* the transition state of the gas-phase ligand exchange PtCl2(CO)2 + Ga(CH3)3 → Pt(CH3)Cl(CO)2 + Ga(CH3)2Cl, singlet path: ωB97X-D3(BJ) r(Ga–Cl) for the bond being formed 2.41 Å, forming-bond Ga-Cl Mayer BO 0.41